Computed values

Crystal	Symmetry	Functional	Remark	ΔE$_{f}$ [eV atom⁻¹]	measured
GeMg$_{2}$	P$\bar{6}$2m	hybrid DFT (HSE06)	doubtful: it includes the strain energy of another functional's geometry	-0.2	GeMg2 (Fm-3m): formation enthalpy = -115 kJ/mol
RuN2	Pnnm	OFR2	-	0.1	-
GaAl3P3Bi	R3m	DFT (PBEsol)	-	-0.3	-
Ge$_{2}$Mg$_{2}$SSe$_{2}$Te	Cm	hybrid DFT (HSE06)	-	-0.7	-